Calculated properties

Se segregated at the Σ9 (114)[1-10] symmetric tilt grain boundary in bcc Mo, one solute atom per 0.84 nm² by r2SCAN (remark: not checked against measurements) => E_seg^FS (substitutional site in bulk Mo → as-cleaved surface site, negative = bound) -4.57 eV
ruthenium segregated at the Mo(110)∥Ti(0001) coincidence interface, one solute atom per 1.05 nm², matched at 15:14 surface cells, rotated by 0.4°, Ti strained by 1.4% and -0.6% by r2SCAN (remark: not checked against measurements; an idealized interface, with no sites tried inside the Ti; the partner has distorted; may depend strongly on the coverage; a lower, rearranged form isn't counted; the host has moments that may be an artifact) => free-surface segregation energy in molybdenum, solute on the Mo fracture surface, referenced to a bulk substitutional site (negative if bound) -0.62 eV